Simulation summary

compound  case  theory  remark  log10 of the rate constant in s⁻¹ (once the molecule is beside the bond, 400 °C)  log10 of the rate constant in s⁻¹ (once the molecule is beside the bond, 900 °C)
amorphous-phase InGaZnO₄  reaction In-O + NH3 → In-NH2 + H-O of one molecule with one In-O bond, one scissile bond of 2.12 Å picked for a low-energy TS, attacked In centre bearing 6 O, departing O bearing 1 Zn and 2 In at 116° and 138° to the scissile bond  transition-state theory on r²SCAN+rVV10  not checked against measurements; a learned potential made the glass; other bonds change too; the search is unsure in glasses with a metal; includes the molecule's move from another atom, where it may react more easily; no tunnelling or back reaction  10.6  11.7